We ran ωB97M-V//r2SCAN+rVV10 on the reaction Y* + 3 Hacnac(g) → Y vacancy holding 3 H + Y(acnac)3(g) (acnac = 4-iminopent-2-en-2-olate) at a top Y atom (originally bonded to 5 O) on bare bixbyite-type Y₂O₃(111) (surface area of 1.94 nm² per cell) (remark: r2SCAN+rVV10 missed its lab check on which materials etch) and found that its overall reaction energy, normalized per atom removed is -0.65 eV.
When the reaction Zn* + 2 F* + 2 Hacnac(g) → Zn vacancy + Zn(acnac)2(g) + 2 HF(g) (acnac = 4-iminopent-2-en-2-olate) at a top Zn atom (originally bonded to 5 F) on ZnF₂(110) facet (surface area of 1.65 nm² per cell) is calculated with HSE06-D3(BJ)//r2SCAN+rVV10 (remark: r2SCAN+rVV10 missed its lab check on which materials etch), the overall reaction energy, normalized per atom removed is 2.63 eV.
We ran ωB97M-V//r2SCAN+rVV10 on the reaction Ga* + 3 F* + 2 HBr(g) → GaFBr2(g) + 2 HF(g) at the added Ga atom (originally bonded to 6 F) on GaF₃(01-12) plus one GaF₃ unit (surface area of 2.01 nm² per cell) (remark: r2SCAN+rVV10 missed its lab check on which materials etch) and found that its overall reaction energy, normalized per atom removed is 1.70 eV.
When the reaction Zn* + 2 F* + 2 Hacnac(g) → Zn vacancy + Zn(acnac)2(g) + 2 HF(g) (acnac = 4-iminopent-2-en-2-olate) at a top Zn atom (originally bonded to 4 F and 1 O) on fluorinated wurtzite ZnO(10-10) with 11.9 F/nm² (surface area of 1.34 nm² per cell) is calculated with r2SCAN+rVV10 (remark: this method missed its lab check on which materials etch; the surface is metastable, as it has a lower form), the overall reaction energy, normalized per atom removed is 1.79 eV.
When the reaction Fe* + 3 F* + 3 SiCl4(g) → Fe vacancy + FeCl3(g) + 3 SiFCl3(g) at a top Fe atom (originally bonded to 5 F) on fivefold site on the (01-12) surface of FeF₃ (surface area of 1.33 nm² per cell) is calculated with RPBE//r2SCAN+rVV10 (remark: r2SCAN+rVV10 missed its lab check on which materials etch), the overall reaction energy, normalized per atom removed is 0.16 eV.
When the reaction Mn* + 2 Cl* + 2 PEt3(g) → Mn vacancy + MnCl2(PEt3)2(g) at a top Mn atom (originally bonded to 5 Cl) on MnCl₂(10-14) facet (surface area of 1.58 nm² per cell) is calculated with rev-vdW-DF2//r2SCAN+rVV10 (remark: not checked against measurements), the overall reaction energy, normalized per atom removed is 0.03 eV.
We ran r2SCAN+rVV10 on the reaction Cu* + Cl* + 2 NH3(g) → Cu vacancy + CuCl(NH3)2(g) at a top Cu atom (originally bonded to 3 Cl) on CuCl(110) facet (surface area of 1.60 nm² per cell) (remark: not checked against measurements; the whole slab distorted, so it may not be the real surface) and found that its overall reaction energy, normalized per atom removed is 0.66 eV.
When the reaction In* + 3 F* + CH3COOH(g) → In vacancy + InF2(CH3COO)(g) + HF(g) at a top In atom (originally bonded to 3 O and 3 F) on fluorinated bixbyite In2O3(111), with 3.4 F per nm² (1.78 nm² cell) is calculated with r2SCAN+rVV10 (remark: this method missed its lab check on which materials etch), the overall reaction energy, normalized per atom removed is 5.94 eV.